Computed values

CH₃CHOH adsorbed on the (110) face of molybdenum already covered with 2.3 cyclopentadienyl ligands per square nanometer, simulation cell of 1.75 nm² in the surface plane by optB88-vdW//rev-vdW-DF2 (remark: the same calculation in rev-vdW-DF2 missed its lab check on clean surfaces; the clean surface's cell may differ in width) => adsorption energy penalty vs. the clean surface (positive = weaker binding) 0.13 eV
N₂O on Cl-precovered Ru(0001) (5.9 Cl/nm²), simulation cell of 1.02 nm² in the surface plane by rev-vdW-DF2 (remark: this method missed its lab check on clean surfaces; an adsorbed state may be short-lived) => adsorption energy penalty vs. the clean surface (positive = weaker binding) 0.54 eV
CH₂OH(ad) on a Rh(211) slab preloaded with 1.7 acac ligands per nm², 1.78 nm² cell, acac: acetylacetonate by r2SCAN+rVV10//rev-vdW-DF2 (remark: the same calculation in rev-vdW-DF2 missed its lab check on clean surfaces; the slab's lower magnetic state isn't used; the clean surface's cell may differ in width) => adsorption energy penalty vs. the clean surface (positive = weaker binding) 0.02 eV
Ir(hfac)(CO)2 adsorbed on Ir(211) precovered with 1.1 hfac per nm², 1.82 nm² cell, hfac: hexafluoroacetylacetonate by RPBE//rev-vdW-DF2 (remark: the same calculation in rev-vdW-DF2 missed its lab check on clean surfaces; an adsorbed state may be short-lived) => adsorption energy penalty vs. the clean surface (positive = weaker binding) 0.74 eV